Calculated properties

optB88-vdW//rev-vdW-DF2 run on dissociation step H2(a) → 2 H(a) over Ru(0001) with an adlayer of 5.9 CO per nm², supercell area of 1.02 nm² (remark: the same calculation in rev-vdW-DF2 missed its lab check on clean surfaces' barriers) finished: E_TS − E_IS, with the adsorbed reactant as initial state = 0.07 eV, E_TS − E(separately adsorbed products) = 0.68 eV, TS energy vs. gas-phase reactant = -0.31 eV, change in apparent activation energy relative to the clean surface, both measured from the gas phase = 0.08 eV
optB88-vdW//rev-vdW-DF2 run on reaction Ni(dmap)2* → Ni(dmap)* + dmap* on Al/Ni-terminated NiAl(110) precovered with 1.8 CH3CH(CH2)CH3 per nm², 1.64 nm² cell, dmap: 1-dimethylamino-2-propoxide (remark: the same calculation in rev-vdW-DF2 missed its lab check on clean surfaces' barriers; the path may rise further; only an estimate, as no saddle converged; DFT didn't follow the whole path) finished: E_TS − E_IS, with the adsorbed reactant as initial state = 0.33 eV
optB88-vdW//rev-vdW-DF2 run on the reaction O2* → 2 O* on Rh(100) (remark: the same calculation in rev-vdW-DF2 missed its lab check; it probably has a faster way to split; the saddle is mainly another motion than the bond's breaking) finished: E_TS − E_IS, with the adsorbed reactant as initial state = 0.04 eV, TS energy vs. gas-phase reactant = -1.92 eV
optB88-vdW//rev-vdW-DF2 run on reaction Ir(MeCp)(cod)* → Ir(cod)* + (MeCp)* on Ir(111) precovered with 3.7 NH per nm², 1.61 nm² cell, cod: 1,5-cyclooctadiene (remark: the same calculation in rev-vdW-DF2 missed its lab check on clean surfaces' barriers; the layer has a lower arrangement that the search missed; the barrier may be too high, as the path starts above the reactants' lowest state; the search may have missed a lower arrangement of the layer; the saddle is mainly another motion than the bond's breaking) finished: E_TS − E_IS, with the adsorbed reactant as initial state = 1.51 eV, TS energy vs. gas-phase reactant = 0.24 eV